Calculated properties

Sc8Sn3GeN2 (Amm2, #38); HSE03 (remark: doubtful: it includes the strain energy of another functional's geometry); energy of mixing from Sc4Sn2N and Sc4Ge2N in the I4/mmm structure 11.32 meV/atom